Calculated properties

Crystal	Space group	System	lab value	Functional	Remark	Result
(100)-oriented Fr4OCl2 surface	I4/mmm	thickness t = 5.8 Å	-	r2SCAN	-	surface energy 0.07 J/m2
BaSrIn4O8	Pm	-	-	rSCAN	-	volume 15.3 Å³/atom
BaRh2B2	I4/mmm	neutral H_i defect, 25-atom host supercell	-	PBEsol	-	density of states within about 0.4 eV of the Fermi level 0.298 states/eV per atom
Sc6Sb2P	P-62m	neutral Sc_i defect, 27-atom host supercell, chemical potentials taken from the elemental phases	-	r2SCAN	-	formation energy 3.48 eV
Zn2Cr3O8	C2/m	-	-	r2SCAN	-	lattice constant a 10.13 Å; lattice constant b 5.822 Å; lattice constant c 4.965 Å; density 5.036 g/cm³; mean distance to the nearest neighbour 1.889 Å; β of the conventional cell 110.9 °
Fe3Al	Fm-3m	-	ordered moment = 1.46 μB (for Fe, Fe II site, average)	LAK	-	density of states within about 0.4 eV of the Fermi level 0.700 states/eV per atom; spin polarisation near the Fermi level -58.05 %; largest spin moment on one atom 2.896 μB
SnGeBi4Se8	Cm	sheet, 1 layer thick	-	HSEsol	doubtful	electron affinity 5.85 eV
Sc4Mo4B5C	P1	-	-	r2SCAN+D3(BJ)	doubtful: it includes the strain energy of another functional's geometry	formation energy -0.31 eV/atom
V2PdAgS4	P-3m1	-	-	vdW-DF-cx	-	density of states within about 0.4 eV of the Fermi level 0.444 states/eV per atom
Ca2Ir3O8	R-3m	Ag substituting for Ca, 1 in 4	-	SG4	-	substitution energy 6.43 eV
SrYAgSSe2	Cmcm	-	-	PET-OMat-S+D3(BJ) (machine-learned potential)	-	lowest optical phonon at the zone centre (negative if imaginary) 53.60 cm⁻¹
(010)-oriented Sr3Cu2Ge3 surface	Cmcm	thickness t = 11.4 Å	-	PBEsol	-	surface energy 0.76 J/m2
Sc2Zn3Si	Fmmm	neutral V_Si defect, 36-atom host supercell	-	r2SCAN	-	mean outward shift of the defect site's first shell of neighbours -0.091 Å; largest shift of a host atom 0.233 Å
(010)-oriented Sr2ZnNBi surface	P21/m	thickness t = 4.2 Å	-	HSE06	-	surface energy 0.56 J/m2
Pb4CdTe5	-	(100) film, ~8 Å slab cut parallel to the {322} planes of the cubic parent structure	-	PBEsol	-	lattice constant a 4.494 Å; lattice constant b 18.48 Å; mean distance to the nearest neighbour 2.918 Å; height between the outermost atoms 7.000 Å
Ba4Mg3Ag	P4/mmm	Au substituting for Mg (14-fold site), 1 in 12	-	PBEsol	-	substitution energy -0.97 eV